With r2SCAN+rVV10, we obtain for MnCs₂S₂ (space group Ibam) an electron mass parallel to the c-axis of 0.62 mₑ, an effective electron mass in the b direction of 0.78 mₑ and an effective electron mass in the a direction of 1.3 mₑ.

With r2SCAN+rVV10, we obtain for Ag₃CsCl₄ (space group Cmmm) an electron DOS effective mass of 0.41 mₑ, an electron effective density of states (Nc) at 300 K of 6.7e+18 per cm³, an energy offset of the second conduction band from the first of 1.81 eV, a mh* of 0.91 mₑ, a hole DOS mass mdh of 2.2 mₑ and an effective density of states for holes at T = 300 K of 8.1e+19 per cm³.